Computed values

formula; space group; system; functional; remark; result
In2GaAlN4; P3m1; (11-20) facet, 8.4 Å film; PBE; -; "mean distance to the nearest neighbour 1.980 Å; distance between the film's outermost nuclei 7.372 Å; shortest distance between two atoms 1.815 Å"
Al2NP; P3m1; (11-20) facet, 6.9 Å film; PBEsol; -; "mean distance to the nearest neighbour 1.964 Å; distance between the film's outermost nuclei 6.362 Å; shortest distance between two atoms 1.810 Å"
LaY; P3m1; (11-20) facet, 5.5 Å film; PBE; -; "mean distance to the nearest neighbour 3.464 Å; distance between the film's outermost nuclei 3.741 Å; shortest distance between two atoms 3.345 Å"
ThGe2; -; (001)-oriented slab, about 10 Å thick, with Sc for the outermost Th; PBEsol; -; "mean distance to the nearest neighbour 2.686 Å; height between the outermost atoms 8.111 Å; distance from a replaced site to the nearest atom of the rest of the film 2.808 Å"
In2NSb; R3m; (11-20) facet, 7.8 Å film; PBEsol; -; "mean distance to the nearest neighbour 2.306 Å; distance between the film's outermost nuclei 7.500 Å; shortest distance between two atoms 2.097 Å"
In2AlSb3; P3m1; (11-20) surface, 4.5 Å film; PBEsol; -; "mean distance to the nearest neighbour 2.705 Å; distance between the film's outermost nuclei 3.043 Å; shortest distance between two atoms 2.620 Å"
wurtzite AlN; -; (10-10) facet, 5.4 Å film; PBE; -; "mean distance to the nearest neighbour 1.807 Å; distance between the film's outermost nuclei 3.539 Å; shortest distance between two atoms 1.784 Å"
ZrCoBi; F-43m; (110) facet, 11.0 Å film; r²SCAN; -; "mean distance to the nearest neighbour 2.573 Å; distance between the film's outermost nuclei 9.246 Å; shortest distance between two atoms 2.401 Å"
CrAlB3; Cm; (010) facet, 4.4 Å film; PBEsol; doubtful; "mean distance to the nearest neighbour 1.859 Å; distance between the film's outermost nuclei 3.474 Å; shortest distance between two atoms 1.652 Å"
GeSiCSn; R3m; (11-20) facet, 7.5 Å film; PBEsol; -; "mean distance to the nearest neighbour 2.052 Å; distance between the film's outermost nuclei 6.772 Å; shortest distance between two atoms 1.793 Å"
HfSnS2Te2; Pm; two-dimensional (2D) nanosheet, 1 layer; PBE+D3(BJ); -; "mean distance to the nearest neighbour 2.657 Å; height between the outermost atoms 3.306 Å; lattice constant a 3.760 Å; lattice constant b 6.814 Å"
MoPb2; P6_222; (0001) facet, 15.1 Å film; PBEsol; -; "mean distance to the nearest neighbour 2.861 Å; distance between the film's outermost nuclei 13.04 Å; shortest distance between two atoms 2.700 Å"
IrO2; P42/mnm; (100) surface, 9.1 Å film; PBE; -; "mean distance to the nearest neighbour 1.970 Å; distance between the film's outermost nuclei 8.812 Å; shortest distance between two atoms 1.960 Å"
Ruddlesden-Popper Sr2FeO4; -; (001) facet, 18.7 Å film; PBE; -; "mean distance to the nearest neighbour 2.104 Å; distance between the film's outermost nuclei 16.29 Å; shortest distance between two atoms 1.905 Å"
zinc-blende CdS; F-43m; (110) facet, 6.2 Å film; PBEsol; -; "mean distance to the nearest neighbour 2.468 Å; distance between the film's outermost nuclei 4.390 Å; shortest distance between two atoms 2.445 Å"
Co3Ni2Si10; C2/m; (001) facet, 8.0 Å film; LDA; -; "mean distance to the nearest neighbour 2.274 Å; distance between the film's outermost nuclei 7.078 Å; shortest distance between two atoms 2.255 Å"